First-principles data

PET-OMat-S (machine-learned potential) run on monoclinic scandium indium nitride Sc₅In₂N₇ [C2/m], -0.75% biaxial strain in the (001) plane finished: volume = 11.8 Å³/atom
DFT-LDA run on tetragonal CaSn₃Se₂S₂ [P4/mmm], +1% biaxial strain in the (001) plane finished: volume = 24.7 Å³/atom
MACE-MPA-0 (machine-learned potential) run on monoclinic Ag₂Cu₃NiSn₂ intermetallic [Pm], +1% uniaxial strain along [001] finished: volume = 15.9 Å³/atom
DFT (PBEsol) run on rhombohedral aluminum gallium zinc oxide AlGaZnO₄ [R3m] finished: volume = 10.3 Å³/atom
MACE-MPA-0 (machine-learned potential) run on tetragonal MnFePtNi intermetallic [P4mm], +1.5% biaxial strain in the (100) plane finished: volume = 13.6 Å³/atom
DFT (PBEsol) run on PbIrPAs [P3m1], +2% biaxial strain in the (0001) plane finished: volume = 24.3 Å³/atom
PBE+D3 run on cubic potassium silver lutetium chloride K₂AgLuCl₆ [Fm3̄m], at 2 GPa finished: volume = 27.3 Å³/atom
PET-OMAD-S (machine-learned potential) run on Li2BiSbO6 [R3], -0.8% biaxial strain in the (0001) plane finished: volume = 11.8 Å³/atom
PET-MAD-S 1.6 (machine-learned potential) run on SiGe [P3m1] finished: volume = 21.4 Å³/atom
MACE-MPA-0 (machine-learned potential) run on HgSiSb2 [R3m], at 3 GPa finished: volume = 30.3 Å³/atom
DFT (PBE) run on trigonal vanadium hafnium tantalum carbide VHfTaC₃ [P3̄m1], P-3m1 order with 17% unlike pairs finished: volume = 11.0 Å³/atom
DFT (PBEsol) run on Li4Sb3Br3 [Cm] finished: volume = 27.8 Å³/atom
r2SCAN meta-GGA run on trigonal ordered Sn₁.₅Ge₀.₅C [P3m1], at 6 GPa finished: volume = 18.7 Å³/atom
DFT (PBE) run on rhombohedral hafnium titanium niobium nitride HfTi₂Nb₂N₅ [R3m] finished: volume = 10.5 Å³/atom
DFT (PBE) run on tetragonal Ti₅C₂N₃ [I4/mmm] finished: volume = 9.8 Å³/atom
CHGNet 0.3.0 (machine-learned potential) run on tetragonal MnAu₂ intermetallic [I4/mmm], at 5 GPa finished: volume = 16.4 Å³/atom